According to HSE06 hybrid DFT, substitutional Ti on the Sr site in tetragonal HfSrO3 [#140] (1/8 substitution) (remark: doubtful: it includes the strain energy of another functional's geometry) has a substitution energy E_sub of 3.2 eV.
At the TASK level, a neutral Zn vacancy (site 2 of 3) in rhombohedral Zn5CdS3Se3 [#146] (24 atoms/cell) (remark: doubtful) shows a total magnetic moment per cell of 0.295 μ_B and a highest spin moment of any atom of 0.048 μ_B.
According to OFR2, tetragonal Ru3Nb2Ti [#123] (remark: doubtful: it includes the strain energy of another functional's geometry) has an E_form of -0.4 eV/atom.
At the SevenNet-0 (machine-learned potential) level, trigonal Ta2Zr13Hf9N24 [#157] (intermediate pair configuration) shows a pair interaction energy (negative = attractive) of -0.064 eV.
At the MS-B86bl level, Fe substituting for Ge in α-GeTe [R3m] (12.5% Fe) shows a total magnetic moment per cell of 3.906 μ_B and a highest spin moment of any atom of 3.186 μ_B.
At the HSE06 hybrid DFT level, a (11-20)-oriented trigonal Pt2YMgSi2 surface [#164] (slab thickness = 10.5 Å) (remark: doubtful: it includes the strain energy of another functional's geometry) shows a surface energy per unit area of 1.5 J/m^2.
At the v2-sregTM level, a neutral Mg-on-Sc antisite in MgScAu2 [P63/mmc] (32-atom cell) shows an average DOS within approximately ±0.4 eV of the Fermi level of 0.546 states/eV per atom.
At the DFT (PBEsol) level, a neutral Al-on-Co antisite (8-fold site) in Ru2Co3Al5 [P4/mmm] (40-atom cell, from the pure elements) shows a defect formation energy of 1.1 eV.